DFT results

crystal	symmetry	system	theory	remark	result
o-HfO2	Pca2_1	Ta-Zr pair (Ta(Hf)–Zr(Hf)), charge 0, spin 1/2, about C1 symmetry, nucleus: Ta with 7 O at 2.02 to 2.26 Å, part of the defect and with the most spin	HSE06	the electron may be partly the host's own	atomic spin population (Voronoi partitioning) 0.703 electrons; atomic s spin population ρs (PAW sphere) 0.080 electrons; p contribution to the site's PAW-sphere spin magnetisation 0.002 electrons; integrated d spin density inside the atomic PAW sphere 0.695 electrons; f-projected spin magnetization within the atom's PAW sphere 0.001 electrons
4H-SiC	-	C-site Cl complexed with Si-site vanadium, 4H polytype, charge 0, spin 1, on the quasi-cubic site of C and the quasi-cubic site of Si, about Cs symmetry, nucleus: Si with 4 C at 1.85 to 1.93 Å, 2.7 Å from the atom with the most spin	r2SCAN on HSE06 geometries	-	atomic spin population (Voronoi partitioning) 0.018 electrons